Calculated properties

Task: estimate the r2SCAN result for a (001)-oriented surface of monoclinic CoPd [C2/m] (film thickness 4.4 Å).
Answer: work function Φ 4.8 eV

Task: estimate the LDA result for a (010)-oriented surface of Sr2PbO4-type cadmium stannate (film thickness 10.0 Å).
Answer: E_vac − E_VBM 6.3 eV